We ran r²SCAN+U on monoclinic GaMnCaSrO5 [C2, monoclinic] and found that its electron effective mass m_e* along the c direction is 0.38 m0 and its effective electron mass in the b direction is 0.45 m0.